Relaxed structures from a DFT study of Be on In's site next to Mg on In's site in InP (F-43m)

They can include metastable forms and reference structures, such as a clean host or a free molecule. Learned potentials proposed many of the starting structures, and made any amorphous part.

A periodic cell (BeIn126MgP128), relaxed in DD-r2SCAN (10.3% exact exchange):
256
Lattice="-11.784 11.784 11.784 11.784 -11.784 11.784 11.784 11.784 -11.784" pbc="T T T"
In 11.796 8.854 -8.845
In 8.827 11.884 -8.746
P 7.371 7.377 -7.367
P 13.255 7.369 -7.363
P 10.319 10.338 -7.371
In 8.828 14.632 -6.01
In 5.896 5.901 -5.893
In 8.845 8.859 -5.902
P 7.365 4.423 -4.419
P 4.415 7.358 -4.411
P 10.311 7.377 -4.43
P 7.353 10.304 -4.414
In 8.842 5.901 -2.955
In 14.709 5.901 -2.972
In 11.789 8.87 -2.981
In 8.84 11.789 -2.968
In 5.918 14.729 -2.984
In 5.889 2.95 -2.939
In 17.71 2.946 -2.906
In 2.95 5.879 -2.931
In 5.889 8.829 -2.938
In 2.923 11.775 -2.92
In 2.942 17.689 -2.939
P 4.422 4.416 -1.452
P 10.313 4.425 -1.481
P 16.165 4.417 -1.502
P 7.372 7.367 -1.471
P 13.249 7.387 -1.495
P 4.413 10.302 -1.464
P 10.313 10.323 -1.488
P 1.461 13.259 -1.456
P 7.369 13.258 -1.486
P 4.438 16.201 -1.499
P 1.479 19.17 -1.463
P 1.476 1.508 -1.449
P 19.208 1.494 -1.407
P 1.468 7.317 -1.431
In 17.585 5.943 -0.052
In 17.692 0.016 0.015
In 8.843 2.946 -0.009
In 14.709 2.949 -0.008
In 2.936 2.955 0.035
In 5.902 5.891 -0.001
In 11.783 5.908 -0.014
In 2.946 8.816 0.004
In 8.845 8.847 -0.008
In -0.006 11.778 0.01
In 5.893 11.783 -0.007
In 2.959 14.736 -0.011
In 8.831 14.725 0.006
In 0.008 17.69 0.004
In 5.89 17.674 -0.005
In 0.042 5.803 0.078
P 18.99 4.459 1.425
P 1.476 -1.449 1.508
P 19.208 -1.407 1.494
P 4.442 1.47 1.47
P 10.311 1.47 1.47
P 16.168 1.463 1.463
P 7.381 4.422 1.471
P 13.245 4.427 1.468
P -1.471 7.327 1.472
P 4.415 7.345 1.482
P 10.314 7.375 1.469
P 16.165 7.393 1.474
P 1.471 10.297 1.476
P 7.366 10.312 1.47
P -1.473 13.26 1.478
P 4.422 13.257 1.468
P 1.485 16.207 1.468
P 7.361 16.203 1.472
P -1.47 19.158 1.476
P 1.412 4.271 1.604
P -1.589 2.142 2.141
In 5.889 -2.939 2.95
In 17.71 -2.906 2.946
In 8.843 -0.009 2.945
In 14.709 -0.008 2.949
Be 0.324 2.94 2.94
In 5.914 2.936 2.936
In 11.78 2.948 2.947
In 17.611 2.945 2.945
In 2.955 5.801 2.905
In 8.848 5.897 2.945
In 14.707 5.904 2.948
In -0.034 8.839 2.93
In 5.897 8.825 2.941
In 11.779 8.849 2.95
In 2.943 11.785 2.938
In 8.837 11.785 2.949
In 0.009 14.736 2.943
In 5.889 14.731 2.948
In -2.942 17.685 2.942
In 2.949 17.684 2.95
In 2.936 0.035 2.955
P -1.584 3.737 3.737
P 1.412 1.604 4.271
P 7.365 -4.419 4.423
P 4.422 -1.452 4.416
P 10.313 -1.481 4.424
P 16.165 -1.502 4.417
P 7.381 1.471 4.422
P 13.245 1.468 4.427
P 4.46 4.421 4.42
P 10.316 4.426 4.426
P 16.169 4.428 4.428
P -4.362 7.286 4.389
P 1.515 7.374 4.359
P 7.38 7.375 4.424
P 13.247 7.379 4.429
P -1.471 10.319 4.416
P 4.434 10.322 4.407
P 10.313 10.322 4.427
P 1.485 13.261 4.421
P 7.365 13.261 4.42
P -1.475 16.204 4.412
P 4.423 16.206 4.423
P 18.99 1.425 4.459
In 0.042 0.078 5.803
In 2.955 2.905 5.801
In -2.957 8.834 5.849
In 5.896 -5.892 5.901
In 8.842 -2.954 5.901
In 14.709 -2.971 5.901
In 2.95 -2.931 5.879
In 17.585 -0.052 5.943
In 5.902 -0.001 5.891
In 11.783 -0.014 5.908
In 8.848 2.946 5.897
In 14.707 2.948 5.904
In 5.917 5.895 5.895
In 11.778 5.907 5.906
In 17.68 5.881 5.881
In 2.981 8.858 5.888
In 8.844 8.853 5.906
In 0.008 11.792 5.889
In 5.9 11.792 5.9
In -2.949 14.735 5.887
In 2.961 14.732 5.904
In -0.005 17.681 5.882
In 0.287 6.117 6.116
P 1.468 -1.431 7.317
P -1.471 1.472 7.326
P 4.415 1.482 7.345
P -4.362 4.389 7.286
P 7.371 -7.366 7.377
P 13.255 -7.363 7.369
P 4.415 -4.411 7.358
P 10.311 -4.43 7.377
P 7.372 -1.47 7.366
P 13.249 -1.494 7.386
P 10.314 1.47 7.375
P 16.165 1.474 7.392
P 1.515 4.359 7.374
P 7.38 4.424 7.375
P 13.247 4.429 7.378
P -7.357 7.357 7.357
P -1.494 7.358 7.358
P 4.429 7.365 7.365
P 10.314 7.384 7.384
P -4.417 10.29 7.352
P 1.482 10.308 7.359
P 7.368 10.327 7.378
P -7.356 13.257 7.364
P -1.475 13.256 7.356
P 4.44 13.264 7.387
P 1.46 16.2 7.351
In 5.889 -2.938 8.829
In 2.946 0.005 8.816
In 8.845 -0.008 8.847
In -0.034 2.93 8.839
In 5.897 2.941 8.825
In 11.779 2.95 8.848
In -2.957 5.849 8.834
In -5.905 8.839 8.839
In 5.903 8.846 8.846
In -2.95 11.779 8.82
In 2.957 11.787 8.844
In -0.006 14.731 8.831
In 11.796 -8.844 8.854
In 8.845 -5.902 8.859
In 11.789 -2.981 8.87
In 2.981 5.888 8.858
In 8.844 5.906 8.853
In 0.013 8.852 8.852
In 11.763 8.876 8.876
In -8.848 11.824 8.862
In 8.857 11.785 8.864
P 10.319 -7.371 10.338
P 7.353 -4.414 10.304
P 4.413 -1.464 10.301
P 10.313 -1.488 10.323
P 1.471 1.476 10.297
P 7.366 1.47 10.311
P -1.471 4.416 10.319
P 4.434 4.407 10.322
P 10.313 4.427 10.322
P -4.417 7.352 10.29
P 1.482 7.359 10.308
P 7.368 7.378 10.327
P -7.371 10.313 10.313
P -1.483 10.304 10.304
P 4.433 10.321 10.321
P -4.411 13.252 10.302
P 1.462 13.251 10.301
P 10.316 10.363 10.363
Mg -11.606 11.684 11.683
In 8.84 -2.967 11.789
In 2.923 -2.92 11.775
In -0.006 0.01 11.778
In 5.893 -0.007 11.783
In 2.943 2.938 11.785
In 8.837 2.949 11.785
In 0.008 5.889 11.792
In 5.9 5.9 11.792
In -2.95 8.821 11.779
In 2.957 8.844 11.787
In -8.848 8.862 11.823
In 8.857 8.864 11.785
In -5.887 11.779 11.779
In -0.004 11.78 11.78
In 8.827 -8.746 11.883
P 1.461 -1.456 13.259
P 7.369 -1.486 13.258
P -1.473 1.478 13.26
P 4.422 1.468 13.257
P 1.485 4.421 13.261
P 7.365 4.42 13.261
P -7.356 7.364 13.257
P -1.475 7.356 13.255
P 4.44 7.387 13.264
P -4.411 10.302 13.251
P 1.462 10.301 13.251
In 8.828 -6.01 14.632
In 5.918 -2.984 14.729
In 2.959 -0.011 14.736
In 8.831 0.006 14.724
In 0.01 2.944 14.736
In 5.889 2.948 14.73
In -2.949 5.887 14.735
In 2.961 5.904 14.732
In -0.006 8.831 14.731
P 4.438 -1.499 16.201
P 1.485 1.468 16.207
P 7.361 1.472 16.203
P -1.475 4.412 16.204
P 4.423 4.423 16.206
P 1.46 7.352 16.2
In 2.942 -2.939 17.689
In 0.008 0.004 17.69
In 5.89 -0.005 17.674
In -2.942 2.942 17.685
In 2.949 2.95 17.684
In -0.005 5.882 17.681
P 1.479 -1.463 19.17
P -1.47 1.476 19.158

A periodic cell (BeIn126MgP128, charge -2), relaxed in DD-r2SCAN (10.3% exact exchange):
256
Lattice="-11.784 11.784 11.784 11.784 -11.784 11.784 11.784 11.784 -11.784" pbc="T T T"
P 7.366 7.364 -7.366
P 10.314 10.314 -7.382
P 7.402 13.242 -7.402
In 5.893 5.893 -5.894
In 8.847 8.848 -5.91
In 14.723 8.842 -5.913
In 5.915 11.79 -5.916
P 7.356 4.415 -4.413
P 13.254 4.432 -4.432
P 4.413 7.356 -4.413
P 10.309 7.367 -4.423
P 7.367 10.309 -4.423
P 13.254 10.312 -4.424
P 4.431 13.256 -4.433
In 11.785 2.953 -2.953
In 2.952 11.79 -2.952
In 17.692 2.936 -2.934
In 8.835 5.892 -2.949
In 14.732 5.893 -2.948
In 5.891 8.835 -2.949
In 11.784 8.839 -2.949
In 8.84 11.784 -2.949
In 5.891 14.733 -2.947
In 2.919 17.707 -2.909
P 7.356 1.47 -1.471
P 13.257 1.475 -1.476
P 4.378 4.379 -1.456
P 10.309 4.419 -1.473
P 16.205 4.418 -1.475
P 7.351 7.352 -1.469
P 13.257 7.365 -1.472
P 4.419 10.311 -1.474
P 10.308 10.307 -1.47
P 1.475 13.26 -1.476
P 7.366 13.256 -1.474
P 4.419 16.202 -1.477
In 17.699 0.001 0.001
Be 23.532 -0.001 -0.001
In 2.859 2.859 -0.031
In 8.831 2.942 -0.002
In 14.734 2.946 0.003
In 20.697 2.863 0.024
In -0.002 5.873 0
In 5.865 5.866 -0.004
In 11.782 5.892 0.004
In 2.942 8.834 -0.002
In 8.831 8.829 0.003
In 0.001 11.788 0
In 5.893 11.784 0.002
In 2.945 14.738 0.003
In 0.026 17.706 -0.016
In 5.859 17.701 0.005
In 2.838 20.674 0.001
P -1.308 1.32 1.32
P 1.302 22.262 1.3
P 7.356 -1.471 1.471
P 13.257 -1.476 1.476
P 4.4 1.468 1.469
P 10.311 1.473 1.474
P 16.207 1.472 1.472
P 1.47 4.404 1.47
P 7.359 4.416 1.474
P 13.258 4.42 1.476
P -1.472 7.361 1.473
P 4.414 7.362 1.473
P 10.31 7.364 1.478
P 16.215 7.351 1.472
P 1.476 10.313 1.477
P 7.365 10.311 1.475
P -1.478 13.257 1.476
P 4.42 13.257 1.476
P 1.469 16.202 1.477
In 17.692 -2.934 2.937
In 2.859 -0.032 2.859
In 8.831 -0.002 2.943
In 14.734 0.003 2.946
In 20.697 0.024 2.863
In -0.028 2.874 2.874
In 5.873 2.935 2.935
In 17.691 2.944 2.944
In -2.944 5.876 2.944
In 2.936 5.877 2.936
In -0.001 8.835 2.946
In 5.892 8.833 2.949
In 0.002 14.732 2.947
In -2.931 17.697 2.929
In 2.941 17.693 2.936
In 0.021 20.699 2.855
In 11.785 -2.953 2.953
In 11.78 2.952 2.953
In 8.832 5.89 2.954
In 14.726 5.898 2.959
In 11.782 8.839 2.964
In -2.955 11.788 2.954
In 2.956 11.781 2.957
In 8.845 11.777 2.959
In 5.894 14.731 2.953
P 7.356 -4.413 4.415
P 13.254 -4.433 4.432
P 4.378 -1.456 4.38
P 10.309 -1.473 4.42
P 16.205 -1.475 4.419
P 1.47 1.47 4.404
P 7.359 1.474 4.416
P 13.258 1.476 4.42
P -1.458 4.387 4.388
P 4.417 4.419 4.419
P 10.315 4.427 4.427
P 16.209 4.415 4.416
P -4.417 7.356 4.416
P 1.476 7.363 4.419
P 7.366 7.372 4.423
P 13.258 7.367 4.432
P -1.476 10.31 4.421
P 4.436 10.315 4.436
P 10.311 10.311 4.432
P -4.434 13.255 4.433
P 1.474 13.255 4.423
P 7.369 13.258 4.424
P -1.477 16.207 4.417
P 4.414 16.211 4.415
P 1.456 19.187 4.378
In 5.893 -5.894 5.893
In 8.835 -2.95 5.893
In 14.732 -2.948 5.894
In -0.002 0 5.873
In 5.865 -0.004 5.866
In 11.782 0.004 5.893
In -2.944 2.943 5.876
In 2.936 2.936 5.877
In 8.832 2.953 5.891
In 14.726 2.959 5.899
In -0.004 5.872 5.872
In 5.896 5.891 5.891
In 11.754 5.931 5.931
In 17.664 5.9 5.9
In -2.956 8.837 5.894
In 2.955 8.834 5.895
In 8.86 8.815 5.926
In 0 11.782 5.895
In 5.93 11.773 5.927
In -2.95 14.735 5.891
In 2.952 14.731 5.893
In 0.004 17.701 5.864
P 7.366 -7.367 7.364
P 4.413 -4.414 7.356
P 10.309 -4.424 7.368
P 7.351 -1.469 7.352
P 13.257 -1.472 7.365
P -1.472 1.472 7.361
P 4.414 1.473 7.363
P 10.31 1.478 7.365
P -4.417 4.416 7.357
P 1.476 4.419 7.363
P 7.366 4.423 7.372
P 13.258 4.432 7.368
P -1.473 7.354 7.355
P 4.434 7.372 7.372
P 10.342 7.413 7.414
P 16.19 7.365 7.366
P -4.43 10.308 7.369
P 1.476 10.309 7.366
P 7.42 10.328 7.407
P 13.23 10.293 7.392
P -7.406 13.242 7.408
P 10.315 13.244 7.378
P -1.476 13.257 7.366
P 4.426 13.258 7.367
In 8.847 -5.91 8.848
In 14.723 -5.914 8.842
In 5.891 -2.949 8.835
In 11.784 -2.949 8.839
In 2.942 -0.002 8.835
In 8.831 0.002 8.829
In -0.001 2.946 8.835
In 5.891 2.949 8.834
In 11.782 2.964 8.839
In -2.956 5.894 8.837
In 2.955 5.895 8.834
In 8.86 5.926 8.815
In -5.925 8.847 8.847
In -0.002 8.831 8.832
In 5.929 8.844 8.844
In -2.956 11.784 8.839
In 2.955 11.782 8.841
In -5.914 14.723 8.841
Mg 11.749 8.918 8.918
In 8.949 11.739 8.95
P 10.314 -7.383 10.314
P 7.367 -4.423 10.309
P 13.254 -4.424 10.312
P 4.418 -1.474 10.311
P 10.308 -1.47 10.307
P 1.476 1.477 10.313
P 7.365 1.475 10.311
P -1.476 4.421 10.31
P 4.436 4.436 10.316
P 10.311 4.432 10.312
P -4.43 7.369 10.309
P 1.476 7.366 10.31
P 7.42 7.407 10.328
P 13.23 7.392 10.293
P -7.394 10.314 10.314
P -1.475 10.307 10.308
P 4.429 10.312 10.312
P 7.379 13.255 10.31
P 10.511 10.479 10.479
In 8.949 8.95 11.739
In 5.915 -5.916 11.79
In 2.952 -2.953 11.79
In 8.84 -2.949 11.784
In 0.001 0 11.789
In 5.893 0.002 11.784
In -2.955 2.953 11.788
In 2.956 2.957 11.782
In 8.845 2.959 11.777
In 0 5.895 11.783
In 5.93 5.927 11.774
In -2.956 8.838 11.784
In 2.955 8.841 11.782
In -5.921 11.777 11.778
In -0.001 11.782 11.783
P 7.402 -7.402 13.243
P -7.406 7.408 13.242
P 10.315 7.378 13.245
P 1.475 -1.477 13.26
P 7.366 -1.474 13.257
P -1.478 1.476 13.258
P 4.42 1.475 13.257
P -4.434 4.433 13.255
P 1.474 4.423 13.256
P 7.369 4.424 13.258
P -1.476 7.365 13.258
P 4.426 7.367 13.258
P 7.379 10.31 13.255
In 5.891 -2.947 14.734
In 2.945 0.003 14.738
In 0.002 2.946 14.733
In 5.894 2.952 14.731
In -2.95 5.891 14.735
In 2.952 5.893 14.731
In -5.914 8.841 14.724
P 4.419 -1.477 16.203
P 1.469 1.476 16.202
P -1.477 4.416 16.207
P 4.414 4.414 16.212
In 2.919 -2.909 17.707
In 0.026 -0.017 17.707
In 5.859 0.005 17.701
In -2.931 2.929 17.697
In 2.941 2.936 17.693
In 0.004 5.864 17.701
P 1.456 4.378 19.188
In 2.838 0.001 20.675
In 0.021 2.854 20.699
P 1.302 1.3 22.262

A periodic cell (BeIn126MgP128), relaxed in r2SCAN:
256
Lattice="-11.8135 11.8135 11.8135 11.8135 -11.8135 11.8135 11.8135 11.8135 -11.8135" pbc="T T T"
In 11.826 8.877 -8.867
In 8.851 11.915 -8.769
P 7.39 7.396 -7.385
P 13.288 7.388 -7.382
P 10.345 10.364 -7.39
In 8.852 14.67 -6.026
In 5.911 5.916 -5.907
In 8.868 8.882 -5.918
P 7.384 4.434 -4.43
P 4.426 7.376 -4.422
P 10.337 7.396 -4.441
P 7.372 10.33 -4.426
In 8.864 5.916 -2.962
In 14.746 5.916 -2.979
In 11.818 8.893 -2.989
In 8.862 11.819 -2.975
In 5.933 14.766 -2.992
In 5.904 2.957 -2.946
In 17.755 2.953 -2.913
In 2.957 5.894 -2.939
In 5.904 8.851 -2.946
In 2.931 11.804 -2.927
In 2.949 17.734 -2.946
P 4.433 4.427 -1.456
P 10.339 4.436 -1.485
P 16.206 4.428 -1.506
P 7.391 7.385 -1.474
P 13.282 7.405 -1.499
P 4.424 10.327 -1.468
P 10.339 10.349 -1.492
P 1.465 13.292 -1.46
P 7.388 13.291 -1.489
P 4.449 16.241 -1.503
P 1.482 19.219 -1.467
P 1.477 1.511 -1.45
P 19.257 1.498 -1.41
P 1.471 7.335 -1.434
In 17.63 5.957 -0.052
In 17.737 0.016 0.016
In 2.943 2.962 0.035
In 8.865 2.953 -0.009
In 14.746 2.956 -0.008
In 5.917 5.905 -0.001
In 11.812 5.923 -0.014
In 2.953 8.838 0.004
In 8.867 8.87 -0.008
In -0.006 11.808 0.01
In 5.908 11.813 -0.007
In 2.966 14.773 -0.012
In 8.853 14.762 0.006
In 0.008 17.734 0.004
In 5.905 17.719 -0.006
In 0.043 5.816 0.079
P 19.038 4.47 1.429
P 1.477 -1.45 1.511
P 19.257 -1.41 1.498
P 4.453 1.473 1.473
P 10.337 1.474 1.474
P 16.209 1.467 1.467
P 7.4 4.433 1.474
P 13.278 4.438 1.471
P -1.474 7.345 1.476
P 4.426 7.363 1.485
P 10.34 7.394 1.473
P 16.205 7.411 1.478
P 1.475 10.323 1.479
P 7.384 10.337 1.474
P -1.477 13.293 1.481
P 4.432 13.29 1.471
P 1.489 16.247 1.472
P 7.379 16.244 1.475
P -1.473 19.206 1.48
P 1.415 4.279 1.61
P -1.585 2.148 2.148
Be 0.328 2.948 2.948
In 5.929 2.943 2.943
In 2.963 5.816 2.912
In 5.911 8.847 2.948
In -0.034 8.861 2.937
In 2.95 11.814 2.945
In -2.95 17.73 2.948
In 5.904 -2.946 2.957
In 17.755 -2.913 2.953
In 2.943 0.035 2.962
In 8.865 -0.009 2.953
In 14.746 -0.008 2.956
In 11.809 2.955 2.955
In 17.655 2.952 2.952
In 8.87 5.912 2.953
In 14.744 5.919 2.956
In 11.808 8.871 2.957
In 8.859 11.814 2.957
In 0.009 14.773 2.951
In 5.904 14.767 2.955
In 2.956 17.728 2.957
P -1.58 3.748 3.747
P 1.415 1.61 4.279
P 7.384 -4.43 4.434
P 4.433 -1.456 4.427
P 10.339 -1.484 4.436
P 16.206 -1.506 4.428
P 7.4 1.474 4.432
P 13.278 1.471 4.438
P 4.471 4.432 4.431
P 10.342 4.437 4.437
P 16.21 4.439 4.439
P -4.373 7.304 4.4
P 1.519 7.392 4.37
P 7.399 7.394 4.435
P 13.28 7.397 4.44
P -1.475 10.345 4.427
P 4.444 10.347 4.418
P 10.339 10.348 4.438
P 1.489 13.294 4.432
P 7.383 13.294 4.431
P -1.479 16.245 4.422
P 4.434 16.246 4.434
P 19.038 1.429 4.47
In 0.043 0.079 5.816
In 2.963 2.912 5.815
In 5.911 -5.907 5.916
In 8.864 -2.962 5.916
In 14.746 -2.979 5.916
In 2.957 -2.939 5.893
In 5.917 -0.001 5.905
In 11.812 -0.014 5.923
In 8.87 2.953 5.911
In 14.744 2.956 5.918
In 5.932 5.91 5.91
In 11.807 5.922 5.922
In 17.724 5.896 5.896
In -2.965 8.856 5.864
In 2.988 8.879 5.903
In 8.866 8.875 5.921
In 0.008 11.821 5.904
In 5.914 11.821 5.915
In -2.957 14.772 5.901
In 2.969 14.769 5.919
In -0.005 17.726 5.896
In 17.63 -0.052 5.957
In 0.281 6.125 6.125
P 1.471 -1.434 7.335
P -1.474 1.476 7.345
P -4.373 4.4 7.304
P 7.39 -7.385 7.396
P 13.288 -7.382 7.388
P 4.426 -4.422 7.376
P 10.337 -4.441 7.396
P 7.391 -1.474 7.385
P 13.282 -1.498 7.405
P 4.426 1.485 7.363
P 10.34 1.473 7.394
P 16.205 1.478 7.411
P 1.519 4.37 7.391
P 7.399 4.435 7.394
P 13.28 4.44 7.397
P -7.376 7.376 7.376
P -1.498 7.377 7.376
P 4.44 7.384 7.383
P 10.34 7.403 7.403
P -4.428 10.316 7.371
P 1.486 10.334 7.378
P 7.387 10.353 7.397
P -7.375 13.29 7.383
P -1.479 13.289 7.374
P 4.452 13.298 7.406
P 1.464 16.241 7.37
In 2.953 0.004 8.838
In 5.911 2.948 8.847
In -2.957 11.809 8.842
In 11.826 -8.867 8.877
In 8.868 -5.917 8.882
In 11.818 -2.989 8.893
In 5.904 -2.945 8.851
In 8.867 -0.008 8.869
In -0.034 2.937 8.861
In 11.808 2.957 8.871
In -2.965 5.864 8.856
In 2.988 5.903 8.879
In 8.866 5.921 8.875
In -5.921 8.862 8.862
In 0.014 8.873 8.873
In 5.917 8.868 8.868
In 11.791 8.899 8.899
In 2.965 11.817 8.866
In 8.879 11.814 8.887
In -8.871 11.854 8.886
In -0.006 14.768 8.853
P 7.372 -4.426 10.33
P 4.424 -1.468 10.327
P 10.339 -1.491 10.348
P 1.475 1.48 10.323
P 7.384 1.474 10.337
P -1.475 4.427 10.345
P 4.444 4.419 10.347
P 10.339 4.438 10.348
P -4.428 7.371 10.316
P 1.486 7.378 10.334
P -7.391 10.34 10.339
P -1.487 10.33 10.329
P 4.445 10.347 10.347
P -4.422 13.285 10.328
P 1.465 13.285 10.327
P 10.345 -7.39 10.364
P 7.387 7.397 10.353
P 10.343 10.391 10.391
Mg -11.638 11.716 11.716
In 8.862 -2.975 11.819
In 2.931 -2.927 11.804
In -0.006 0.01 11.807
In 5.908 -0.007 11.812
In 2.95 2.945 11.814
In 8.859 2.957 11.814
In 0.008 5.904 11.821
In 5.914 5.915 11.821
In -2.957 8.842 11.808
In 2.965 8.866 11.817
In 8.879 8.887 11.814
In -5.901 11.809 11.809
In -0.004 11.809 11.809
In 8.851 -8.769 11.915
In -8.871 8.886 11.854
P 1.465 -1.46 13.292
P 7.388 -1.489 13.291
P -1.477 1.482 13.293
P 4.433 1.471 13.29
P 1.489 4.433 13.294
P 7.383 4.431 13.294
P -7.375 7.383 13.29
P -1.479 7.374 13.289
P 4.452 7.406 13.297
P -4.422 10.328 13.284
P 1.465 10.327 13.284
In 8.852 -6.026 14.67
In 5.933 -2.991 14.766
In 2.966 -0.011 14.772
In 8.853 0.006 14.761
In 0.009 2.951 14.773
In 5.904 2.955 14.767
In -2.957 5.901 14.772
In 2.969 5.919 14.769
In -0.006 8.853 14.768
P 4.449 -1.503 16.241
P 1.489 1.472 16.247
P 7.379 1.476 16.243
P -1.479 4.423 16.244
P 4.434 4.434 16.246
P 1.464 7.37 16.241
In 2.949 -2.946 17.734
In 0.008 0.004 17.734
In 5.905 -0.005 17.719
In -2.95 2.949 17.73
In 2.956 2.957 17.728
In -0.005 5.896 17.726
P 1.482 -1.466 19.219
P -1.473 1.48 19.206
